{"formula": "YAgSi", "sg": "Pnma", "xc": "PBEsol", "average DOS within approximately ±0.4 eV of the Fermi level [states/eV per atom]": 0.267}